At the DFT (r2SCAN) level, Hf2As (#62) shows a ΔEf of -0.87 eV per atom. According to DFT (r2SCAN), VScO4 (#12) has a VB1–VB2 splitting of 0.01 eV. According to hybrid DFT (HSE06), Hg3AgSbO6 (#167) has a calculated band gap of 2.14 eV. According to r2SCAN+U+rVV10, TiH2Cl3 (#194) has a size of the H NMR quadrupolar coupling CQ of 0.225 MHz, a highest-frequency H NQR line of 0.169 MHz, a Vzz(Cl) of -6.99 ×10²¹ V/m², a (Vxx − Vyy)/Vzz at the Cl site of 0.28, a size of the Cl NMR quadrupolar coupling CQ of 13.8 MHz and a highest-frequency Cl NQR line of 7.00 MHz. According to DFT (r2SCAN), ilmenite-type AgSbO3 has an in-plane (ab) hole effective mass of 3.6 m_0 and a c-axis hole effective mass of 1.5 m_0. According to DFT (r2SCAN), In3Ca9O2 (#12) has a logarithmic volume derivative of the magnetic moment of 0.75 and a bulk modulus of 41.4 GPa. According to DFT (r2SCAN), AlPd2Ca2 (#15) has a Ca 3d contribution to N(EF) in states per eV per Ca atom of 0.18, a Pd 4d contribution to N(EF) in states per eV per Pd atom of 0.091 and an Al 3p contribution to N(EF) in states per eV per Al atom of 0.56. According to DFT (r2SCAN), Au5CuMg4 (#123) has an interband contribution to ε2 at 3 eV of 4.1 and an interband contribution to ε2 at 5 eV of 3.0. At the DFT (r2SCAN) level, La2CoAgGa (P21/m) shows a magnetic moment of 0.16 μB/atom. At the DFT (r2SCAN) level, Ba3Au2Sn2 (C2/m) shows an elastic modulus c46 of 2.7 GPa. At the DFT (r2SCAN) level, Bi3O10As2 (#2) shows a number of electrons in occupied 6s states per Bi atom of 1.7, an occupied Bi 6s band centre relative to the VBM of -7.90 eV, a number of electrons in occupied 6p states per Bi atom of 1.2, an occupied Bi 6p band centre relative to the VBM of -3.60 eV, a number of electrons in occupied 4s states per As atom of 0.5 and an occupied As 4s band centre relative to the VBM of -8.50 eV. At the r2SCAN+U+rVV10 level, GaMnBrCl4 (#12) shows a mean atoms-in-molecules (AIM) basin volume for Mn of 13.4 Å^3, a mean atoms-in-molecules (AIM) basin volume for Ga of 10.9 Å^3, a mean atoms-in-molecules (AIM) basin volume for Br of 38.8 Å^3 and a mean atoms-in-molecules (AIM) basin volume for Cl of 31.9 Å^3. At the r2SCAN+U level, IrNi2ZnO6 (#146) shows a magnitude of ms(Ni) with SOC of 1.56 Bohr magnetons, a magnitude of ms(Ir) with SOC of 0.91 Bohr magnetons and a net spin moment with SOC of 1.16 μB per formula unit. According to r2SCAN+rVV10 shifted to the HSE06 gap, Bi2KCs3O5 (#8) has a threshold energy for direct absorption of 1 per micrometer of 3.86 eV, a calculated absorption onset relative to the band gap of 0.04 eV, a threshold energy for direct absorption of 10 per micrometer of 4.06 eV, an α at 589 nm (direct transitions only) of 0.00 per μm and an ideal PCE at 0.5 μm absorber thickness (direct transitions only) of 0.1 %. At the DFT (r2SCAN) level, NpAcYO6 (#163) shows a ΔE to next VB (same spin) of 0.00 eV and a separation of the valence-band edges of the two spin channels of 0.70 eV. At the DFT (r2SCAN) level, Y2SiAs (Cmcm) shows a real permittivity ε′ at 633 nm of 5.7 and an imaginary permittivity ε″ at 633 nm of 8.2. According to DFT (r2SCAN), Hf2N2Se (#164) has a density of states effective mass for electrons of 0.71 m_0, an effective density of states in the conduction band at 300 K of 1.5e+19 cm⁻³, a splitting between the lowest and second-lowest conduction bands of 1.92 eV, a hole effective mass of 0.52 m_0, a valence band DOS mass of 0.55 m_0 and a valence-band effective DOS at 300 K of 1e+19 cm⁻³. At the DFT (r2SCAN) level, FeSrOSe (#62) shows a ΔE to next VB (same spin) of 0.00 eV. At the DFT (r2SCAN) level, Cu5Au4Al (P-1) shows a volume-specific absorption cross-section σ_abs/V of a small sphere in H₂O (400–700 nm) of 27 μm²/μm³ and a volume-specific absorption cross-section σ_abs/V of a small sphere in H₂O (700–1350 nm) of 1.3 μm²/μm³. According to r2SCAN+rVV10, Ba2CuAl (R3m) has a magnetic moment at the Al site of 0.04 Bohr magnetons. At the DFT (r2SCAN) level, K2SrNb6Cl18 (R-3) shows a modulus of rigidity (G) of 13.1 GPa, a tensile modulus of 33.3 GPa, a Poisson's ratio σ of 0.27, a density ρ of 3.39 g/cm3, a bulk modulus of 23.6 GPa and a universal elastic anisotropy index of 0.77. According to DFT (r2SCAN), SnMg15 (#187) has a perceptual lightness L* of 95, a CIE 1976 a* coordinate of 0.00, a CIELAB b* of 0.00 and a metric chroma C*ab of 0.00. At the DFT (r2SCAN) level, PbHgRb2 (#63) shows a mean atomic volume of 43.0 A^3/atom. At the DFT (r2SCAN) level, HfZnCu2S4 (#121) shows a conduction-band effective mass parallel to the ab plane of 0.62 m_0.